Calculated properties

the reaction MoO2F* → MoO2* + F* on Mo(110) precovered with 10.7 O per nm², 1.12 nm² cell by harmonic transition-state theory on RPBE//rev-vdW-DF2 (remark: the layer rearranges into a higher form than its reference, and a lower one may exist; the layer has a lower arrangement that the search missed; the barrier may be too high, as the path starts above the reactants' lowest state; the surface itself rearranges) → log10 of the forward rate constant in s⁻¹ (200 °C) -15.1, log10 of the forward rate constant in s⁻¹ (300 °C) -10.3, log10 of the forward rate constant in s⁻¹ (400 °C) -7.0, log10 of the backward rate constant in s⁻¹ (300 °C, per site at unit coverages) -1.7
reaction Ru(EtCp)(dmpd)* + O* → Ru(cyclo[C(CHCH3)CHCHCHCH])(dmpd)* + OH* on Ru(0001) precovered with 7.5 O per nm², 1.59 nm² cell, dmpd: 2,4-dimethylpentadienyl by harmonic transition-state theory on r2SCAN+rVV10//rev-vdW-DF2 (remark: the same calculation in rev-vdW-DF2 missed its lab check on clean surfaces' barriers; the barrier may be too high, as the path starts above the reactants' lowest state; may be too fast, as any rise to the separated fragments isn't counted) → log10 of the forward rate constant in s⁻¹ (200 °C, per site at unit coverages) -2.7, log10 of the forward rate constant in s⁻¹ (300 °C, per site at unit coverages) 0.2, log10 of the forward rate constant in s⁻¹ (400 °C, per site at unit coverages) 2.3
reaction Sc(C2H5)Cp2* → ScCp2* + C2H5* on Al/Sc-terminated Al3Sc(111) by harmonic transition-state theory on RPBE//rev-vdW-DF2 (remark: the saddle has no imaginary mode on a rigid slab) → log10 of the forward rate constant in s⁻¹ (200 °C) 12.6, log10 of the forward rate constant in s⁻¹ (300 °C) 12.6, log10 of the forward rate constant in s⁻¹ (400 °C) 12.6, log10 of the backward rate constant in s⁻¹ (300 °C, per site at unit coverages) 8.2
the reaction Ru(cyclo[CH2CHCHCHCHCH])(CO)3* → Ru(CO)3* + cyclo[CH2CHCHCHCHCH]* on Al-terminated RuAl(100) by harmonic transition-state theory on r2SCAN+rVV10//rev-vdW-DF2 (remark: the same calculation in rev-vdW-DF2 missed its lab check on barriers) → log10 of the forward rate constant in s⁻¹ (200 °C) 12.2, log10 of the forward rate constant in s⁻¹ (300 °C) 12.3, log10 of the forward rate constant in s⁻¹ (400 °C) 12.4, log10 of the backward rate constant in s⁻¹ (300 °C, per site at unit coverages) -5.0
MoNF₄* → MoNF₃* + F* on the Mo/N-terminated β-Mo₂N(001) surface by harmonic transition-state theory on optB88-vdW//rev-vdW-DF2 (remark: the same calculation in rev-vdW-DF2 missed its lab check on barriers; the barrier may be too low, as DFT didn't follow the whole path) → log10 of the forward rate constant in s⁻¹ (200 °C) 9.9, log10 of the forward rate constant in s⁻¹ (300 °C) 10.4, log10 of the forward rate constant in s⁻¹ (400 °C) 10.8, log10 of the backward rate constant in s⁻¹ (300 °C, per site at unit coverages) 5.4
the reaction Al(N(CH3)2)F* → AlF* + N(CH3)2* on Al/Ni-terminated NiAl(110) by harmonic transition-state theory on RPBE//rev-vdW-DF2 → log10 of the forward rate constant in s⁻¹ (200 °C) 0.4, log10 of the forward rate constant in s⁻¹ (300 °C) 2.6, log10 of the forward rate constant in s⁻¹ (400 °C) 4.0, log10 of the backward rate constant in s⁻¹ (300 °C, per site at unit coverages) 10.1
dissociation step *RhCl(PF₃)₂ → *RhCl(PF₃) + *PF₃ on the (110) facet of RhAl terminated by both Al and Rh by harmonic transition-state theory on optB88-vdW//rev-vdW-DF2 (remark: the same calculation in rev-vdW-DF2 missed its lab check on barriers; it probably has a faster way to split; only an estimate, as no saddle converged) → log10 of the forward rate constant in s⁻¹ (200 °C) 7.7, log10 of the forward rate constant in s⁻¹ (300 °C) 8.7, log10 of the forward rate constant in s⁻¹ (400 °C) 9.5, log10 of the backward rate constant in s⁻¹ (300 °C, per site at unit coverages) 0.8, log10 of the reaction probability per collision from the gas (300 °C) 0.0
dissociation of adsorbed CH₃CO into adsorbed CH₃C and O on the Al/Co-terminated CoAl(110) surface by harmonic transition-state theory on optB88-vdW//rev-vdW-DF2 (remark: the same calculation in rev-vdW-DF2 missed its lab check on barriers) → log10 of the forward rate constant in s⁻¹ (200 °C) 8.5, log10 of the forward rate constant in s⁻¹ (300 °C) 9.3, log10 of the forward rate constant in s⁻¹ (400 °C) 9.8, log10 of the backward rate constant in s⁻¹ (300 °C, per site at unit coverages) 1.1